First-principles data

We ran ωB97M-V//r2SCAN+rVV10 on HNMe2 adsorbed on AlN(0001), with OH on three in four of the top Al atoms and H2O on the rest (1.00 intact molecules per nm²) (remark: not checked against measurements; the slab has an unscreened polarization field; the surface is metastable, as it has a lower form; at best metastable, as a reacted form is lower in r2SCAN+rVV10) and found that its binding energy to the surface (negative if bound) is -0.57 eV. We ran HSE06 on C on O's site next to Mg on Hf's site in HfO2 (Pca21) (charge +1, spin 1/2, on the O site with 3 Hf at a mean 2.10 Å, about C1 symmetry, nucleus: Hf with 6 O at 2.10 to 2.26 Å and 1 C at 2.26 Å, 2.26 Å from the atom with the most spin) (remark: the electron may be partly the host's own; the isotropic part lacks core polarization) and found that its ¹⁷⁷Hf HFC principal value A_ii (lowest in magnitude) is 0.13 MHz, its ¹⁷⁷Hf principal hyperfine coupling constant (middle by magnitude) is -13.2 MHz and its largest-magnitude principal value of the ¹⁷⁷Hf hyperfine tensor is -14.0 MHz. When an H atom (neighbours Ga at 1.62 Å (which has 3 O), Zn at 2.09 Å (3 O), In at 2.30 Å (5 O); nearest O at 2.63 and 2.71 Å) at an O vacancy holding one H (charge 0; as H on metal; the missing O was bonded to 2 In, 1 Ga and 1 Zn; nearest metals Ga at 1.8 Å, Zn at 2.0 Å, In at 2.3 Å, In at 3.6 Å and In at 3.7 Å) in amorphous InGaZnO4 (cooled at 270 K/ps) is calculated with r2SCAN (remark: not checked against measurements; a learned potential made the glass; this form is never the stable one in HSE06), the A_iso(¹H) is 4.1 MHz, the ¹H hyperfine coupling tensor principal component (smallest in magnitude) is 3.2 MHz, the middle eigenvalue of the ¹H hyperfine matrix (ordered by magnitude) is 3.5 MHz and the ¹H HFCC (largest-magnitude principal component) is 5.5 MHz. We ran optB88-vdW on rev-vdW-DF2 geometries on an ordered monolayer of the phosphonic acid C6H7O3P (R-PO(OH)2 → RPO3H* + H*, R = phenyl, H* on a surface anion) on bare tetragonal SrTiO3(001), SrO-ended (coverage 2.2 molecules nm⁻², 2 per surface cell) (remark: this kind of calculation missed its lab check; such changes were mostly too negative; protons moved, so the layer isn't quite the equation's product; includes a rearrangement of the surface) and found that its vacuum level shift ΔE_vac on coating, excluding band bending is 1.98 eV.